Calculated properties

We ran HSE06 hybrid DFT on BaCa₄Cu₂N₄ in P4/ncc and found that its computed E_g (direct) is 1.26 eV, its computed band gap in the presence of spin-orbit coupling is 1.20 eV, its calculated density is 3.78 g/cm3 and its decomposition energy ΔE_d (compound minus competing phases) is -15 meV atom⁻¹.

We ran r2SCAN meta-GGA on the (201) face of BiRhS in P2₁3 and found that its γ_surf is 1.11 J m-2.